Computed values

Within r2SCAN+rVV10, the (001) surface of Zr4Al (I4/m) (4.2 Å film) is found to have a N(E) within ~0.2 eV of E<sub>F</sub> of 1.303 states/eV per atom.
The (0001) surface plane of VSn<sub>2</sub> (P6<sub>4</sub>22, #181) (d<sub>slab</sub> = 9.7 Å) was studied in HSEsol (remark: doubtful: it includes the strain energy of another functional's geometry), where its surface energy equals 0.60 J m-2.
A zinc atom occupying a titanium lattice site in titanium disilicide (P3<sub>2</sub>12, #153) (1 out of 9) was studied in HISS+SOC (remark: doubtful: the average over energy may be far from the value at the Fermi level itself, and can even change the other way), where its N(E) within ~0.4 eV of E<sub>F</sub> equals 0.266 states/eV per atom.
Within HSE06 hybrid DFT, cadmium monosulfide (P6<sub>3</sub>mc, #186) is found to have a theoretical widest band gap in the vicinity of the Fermi level of 1.952 eV and a theoretical E<sub>gap</sub> (HOMO-LUMO) of 1.952 eV. Experiment gives CdS (zincblende, F-43m) a band gap of 2.4 eV (300 K, direct).
The (110) surface plane of ZrRhAs (F-43m, #216) (d<sub>slab</sub> = 4.3 Å) was studied in DFT-LDA (remark: doubtful: it includes the strain energy of another functional's geometry), where its surface energy equals 1.93 J m-2.
Within r2SCAN+rVV10, the (001) surface plane of tetragonal yttrium dicarbide (d<sub>slab</sub> = 12.3 Å) is found to have a work function Φ of 4.27 eV.
Within HSE06 hybrid DFT, a platinum atom occupying an aluminum lattice site in manganese aluminum (P4/mmm, #123) (1 out of 16) (remark: doubtful: it includes the strain energy of another functional's geometry) is found to have a ΔE<sub>sub</sub> of -1.92 eV.
The (001) surface plane of barium chromate(VI) (Cmcm, #63) (d<sub>slab</sub> = 11.9 Å) was studied in optB88-vdW (remark: doubtful: it includes the strain energy of another functional's geometry), where its surface energy equals 0.39 J m-2.
Within r2SCAN meta-GGA, the (001) surface plane of Au<sub>3</sub>Ga<sub>2</sub>Al (Pmmn, #59) (d<sub>slab</sub> = 10.5 Å) is found to have a N(E) within ~0.2 eV of E<sub>F</sub> of 0.253 states/eV per atom.
SrMgSe<sub>2</sub> (R-3m, #166) was studied in PET-MAD-S 1.6 (machine-learned potential), where its Voigt–Reuss–Hill shear modulus equals 31.84 GPa, its VRH Young's modulus equals 80.03 GPa, its elastic modulus C<sub>11</sub> equals 91.29 GPa, its elastic modulus C<sub>12</sub> equals 36.18 GPa, its elastic modulus C<sub>13</sub> equals 35.07 GPa and its elastic modulus C<sub>33</sub> equals 98.30 GPa.
Within PBEsol+D3(BJ), a neutral Bi vacancy in CsNa2Bi (P-3m1) (32-atom cell, from the pure elements) (remark: doubtful: it includes the strain energy of another functional's geometry) is found to have an energy of formation of 3.03 eV.
The (10-10) surface of MgLaIr2Ge2 (P-3m1) (15.0 Å film) was studied in DFT (PBEsol), where its surface energy equals 1.60 J m-2.
A 2D slab of WMoSe<sub>2</sub>Te<sub>2</sub> (Cm, #8) (1 monolayer) was studied in rVV10, where its conduction band minimum below the vacuum level equals 3.98 eV.
Within DFT (PBEsol), In<sub>5</sub>Sb<sub>2</sub>PS<sub>3</sub> (Pmm2, #25) is found to have an optical absorption threshold at 10 per micron of 1.827 eV, a 589 nm reflectivity of 34.09 %, a n at 589 nm of 3.663, an extinction coefficient at 589 nm of 0.698, a n at 193 nm of 1.069 and an extinction coefficient at 193 nm of 1.961.
Within vdW-DF, the (001) surface plane of AuAgSn<sub>2</sub> (P2<sub>1</sub>/m, #11) (d<sub>slab</sub> = 14.1 Å) (remark: doubtful: it includes the strain energy of another functional's geometry) is found to have a surface energy of 0.48 J m-2.
A neutral nitrogen vacancy (site 6 of 6) in GaAl<sub>5</sub>N<sub>6</sub> (P3m1, #156) (cell size N<sub>atoms</sub> = 48) was studied in DFT (PBEsol) (remark: doubtful), where its net μ<sub>spin</sub> per cell equals 0.188 μ_B and its largest single-site spin moment (m<sub>max</sub>) equals 0.011 μ_B.